We ran r2SCAN+rVV10 on Rh<sub>2</sub>SbTe<sub>6</sub> (Pmn2<sub>1</sub>, #31) and found that its ΔE<sub>f</sub> is -0.32 eV per atom.
When Mg<sub>3</sub>NTe<sub>2</sub> (P4/nmm, #129) is calculated with PET-MAD, harmonic, on a structure that the potential relaxed and DFT didn't, the wavenumber of the lowest-lying q = 0 optical phonon computed with an ML potential (negative for an unstable mode) is 7 cm^-1, the MLIP highest zone-center phonon frequency without the non-analytical correction is 2325 cm^-1, the phonon ω<sub>min</sub> over cell-doubling q (ML potential, < 0 if imaginary) is 3 cm^-1, the largest imaginary phonon frequency from a machine-learning potential (given as negative, 0 if none) is 0 cm^-1, the MLIP maximum phonon frequency is 2325 cm^-1 and the ⟨ω<sub>ph</sub>⟩ (ML potential) is 216 cm^-1.
We ran DFT (r2SCAN) on FeRhRuSn (F-43m, #216) and found that its ΔE<sub>f</sub> is -0.25 eV per atom.
We ran r2SCAN+rVV10 on NiS<sub>5</sub>Si<sub>2</sub> (Pnma, #62) and found that its ρ is 2.84 g/cm³, its formation energy with respect to competing phases is 47 meV per atom and its energy of cohesion is 4.39 eV per atom.